DFT results

Task: estimate the scalar-relativistic r2SCAN result for a free pair of neutral germanium and rhenium atoms (lowest state found, positive when the dipole vector (− to +) points toward Re).
Answer: dipole moment (1.4 Å apart) -0.25 D, dipole moment (1.5 Å apart) -0.08 D, dipole moment (1.6 Å apart) 1.21 D, dipole moment (1.8 Å apart) 1.79 D, dipole moment (2 Å apart) 1.97 D and dipole moment (2.2 Å apart) 2.00 D

Q: What does PBE0-D3(BJ) give for gaseous Cu(nacnac)(SMe2) (nacnac: N,N'-dimethyl-2,4-pentanediiminato)?
A: The dipole moment is 3.23 D, the HOMO energy is -4.77 eV, the theoretical HOMO-LUMO gap is 4.41 eV, the zero-point energy is 711.3 kJ/mol, the standard entropy at 298 K is 570 J/(mol K) and the harmonic wavenumber of the strongest infrared band is 1541 cm-1.

Q: What does PBE0-D3(BJ) give for gaseous InBr3(CO)?
A: The dipole moment is 2.30 D, the HOMO energy is -8.47 eV, the theoretical HOMO-LUMO gap is 5.98 eV, the zero-point energy is 23.1 kJ/mol, the standard entropy at 298 K is 439 J/(mol K) and the harmonic wavenumber of the strongest infrared band is 2292 cm-1.

Task: estimate the ωB97M-V without VV10//ωB97X-D3(BJ) result for gaseous triaz (name: the neutral radical of the 1,3-diisopropyltriazenido ligand).
Answer: dipole moment 1.83 D

Task: estimate the scalar-relativistic r2SCAN result for a free pair of neutral neon and cesium atoms (lowest state found, positive when the dipole vector (− to +) points toward Cs).
Answer: dipole moment (1.2 Å apart) 1.84 D, dipole moment (1.3 Å apart) 1.37 D, dipole moment (1.4 Å apart) 1.01 D, dipole moment (1.5 Å apart) 0.70 D, dipole moment (1.6 Å apart) 0.41 D and dipole moment (1.8 Å apart) -0.01 D

Task: estimate the ωB97X-D3(BJ) result for gaseous SiH2Cl2.
Answer: dipole moment 1.23 D

Task: estimate the scalar-relativistic r2SCAN result for a free pair of neutral chlorine and silver atoms (lowest state found, positive when the dipole vector (− to +) points toward Ag).
Answer: dipole moment (0.6 Å apart) 0.34 D, dipole moment (0.7 Å apart) -2.45 D, dipole moment (0.8 Å apart) -0.70 D, dipole moment (0.9 Å apart) 0.43 D, dipole moment (1 Å apart) 1.14 D and dipole moment (1.1 Å apart) 1.64 D

Q: What does scalar-relativistic r2SCAN give for a free pair of neutral calcium and silver atoms (lowest state found, positive when the dipole vector (− to +) points toward Ag)?
A: The dipole moment (0.25 Å apart) is 1.10 D, the dipole moment (0.3 Å apart) is -0.95 D, the dipole moment (0.35 Å apart) is -2.03 D, the dipole moment (0.4 Å apart) is -4.14 D, the dipole moment (0.45 Å apart) is -4.58 D and the dipole moment (0.5 Å apart) is -3.35 D.

Task: estimate the ωB97M-V without VV10//ωB97X-D3(BJ) result for gaseous NbF2Cl (name: chlorodifluoroniobium).
Answer: dipole moment 1.51 D

Q: What does PBE0-D3(BJ) give for gaseous MoCl4?
A: The dipole moment is 0.00 D, the HOMO energy is -7.31 eV, the theoretical HOMO-LUMO gap is 3.83 eV, the zero-point energy is 13.1 kJ/mol, the standard entropy at 298 K is 372 J/(mol K) and the harmonic wavenumber of the strongest infrared band is 439 cm-1.

Task: estimate the PBE0-D3(BJ) result for gaseous InF3(PH3).
Answer: dipole moment 6.39 D, HOMO energy -9.78 eV, theoretical HOMO-LUMO gap 7.81 eV, zero-point energy 83.2 kJ/mol, standard entropy at 298 K 392 J/(mol K) and harmonic wavenumber of the strongest infrared band 599 cm-1

Task: estimate the PBE0-D3(BJ) result for gaseous BH2(OEt).
Answer: dipole moment 1.76 D, HOMO energy -8.53 eV, theoretical HOMO-LUMO gap 8.07 eV, zero-point energy 242.4 kJ/mol, standard entropy at 298 K 303 J/(mol K) and harmonic wavenumber of the strongest infrared band 2645 cm-1

Q: What does ωB97X-D3(BJ) give for gaseous MoH(OSi(OSiH3)3)(CO)5?
A: The dipole moment is 2.55 D.

Q: What does ωB97X-D3(BJ) give for gaseous In(C2H5)F2?
A: The dipole moment is 4.89 D.

Q: What does PBE0-D3(BJ) give for gaseous B(OEt)3?
A: The dipole moment is 0.30 D, the HOMO energy is -8.01 eV, the theoretical HOMO-LUMO gap is 7.88 eV, the zero-point energy is 575.5 kJ/mol, the standard entropy at 298 K is 454 J/(mol K) and the harmonic wavenumber of the strongest infrared band is 1368 cm-1.

Task: estimate the ωB97M-V without VV10//ωB97X-D3(BJ) result for gaseous InF(NH2) (name: amidofluoroindium).
Answer: dipole moment 3.46 D

Task: estimate the ωB97M-V without VV10//ωB97X-D3(BJ) result for gaseous TeMe(SH) (name: methyl(sulfanyl)tellurium).
Answer: dipole moment 1.63 D

Task: estimate the PBE0-D3(BJ) result for gaseous ZrCl4.
Answer: dipole moment 0.00 D, HOMO energy -9.71 eV, theoretical HOMO-LUMO gap 7.02 eV, zero-point energy 13.0 kJ/mol, standard entropy at 298 K 363 J/(mol K) and harmonic wavenumber of the strongest infrared band 427 cm-1

Task: estimate the PBE0-D3(BJ) result for gaseous MoCl5(thf) (thf: tetrahydrofuran).
Answer: dipole moment 6.65 D, HOMO energy -7.20 eV, theoretical HOMO-LUMO gap 2.45 eV, zero-point energy 331.5 kJ/mol, standard entropy at 298 K 527 J/(mol K) and harmonic wavenumber of the strongest infrared band 380 cm-1

Task: estimate the scalar-relativistic r2SCAN result for a free pair of neutral hydrogen and tantalum atoms (lowest state found, positive when the dipole vector (− to +) points toward Ta).
Answer: dipole moment (0.3 Å apart) -0.11 D, dipole moment (0.35 Å apart) -0.07 D, dipole moment (0.4 Å apart) -0.03 D, dipole moment (0.45 Å apart) 0.38 D, dipole moment (0.5 Å apart) 0.37 D and dipole moment (0.6 Å apart) 0.32 D

Q: What does PBE0-D3(BJ) give for gaseous Zn(GeH3)Cl?
A: The dipole moment is 2.09 D, the HOMO energy is -8.25 eV, the theoretical HOMO-LUMO gap is 7.20 eV, the zero-point energy is 63.9 kJ/mol, the standard entropy at 298 K is 321 J/(mol K) and the harmonic wavenumber of the strongest infrared band is 785 cm-1.

Q: What does PBE0-D3(BJ) give for gaseous CoCl2(py) (py: pyridine)?
A: The dipole moment is 8.07 D, the HOMO energy is -7.46 eV, the theoretical HOMO-LUMO gap is 5.02 eV, the zero-point energy is 246.0 kJ/mol, the standard entropy at 298 K is 425 J/(mol K) and the harmonic wavenumber of the strongest infrared band is 438 cm-1.

Task: estimate the PBE0-D3(BJ) result for gaseous Sn(iBu)Cl3.
Answer: dipole moment 4.16 D, HOMO energy -8.63 eV, theoretical HOMO-LUMO gap 6.70 eV, zero-point energy 329.3 kJ/mol, standard entropy at 298 K 472 J/(mol K) and harmonic wavenumber of the strongest infrared band 379 cm-1

Q: What does scalar-relativistic r2SCAN give for a free pair of neutral yttrium and antimony atoms (lowest state found, positive when the dipole vector (− to +) points toward Sb)?
A: The dipole moment (1.3 Å apart) is -1.76 D, the dipole moment (1.4 Å apart) is -1.93 D, the dipole moment (1.5 Å apart) is -1.96 D, the dipole moment (1.6 Å apart) is -1.82 D, the dipole moment (1.8 Å apart) is -1.63 D and the dipole moment (2 Å apart) is -3.37 D.